DFT results

Crystal	Symmetry	System	Method	Cell volume per atom [Å^3/atom]
PtNO2F6	Cmmm	at 2 GPa	r2SCAN+D3(BJ)	11.7
Cs2ScI5	P4/mmm	uniaxially strained by -0.75% along [001]	LAK	50.7
MgCd2HgTe4	P3m1	ordering with P3m1 symmetry, 30% of pairs unlike	DFT-LDA	33.3
GdInS2	R-3m	-	MACE-MPA-0 (machine-learned potential)	26.9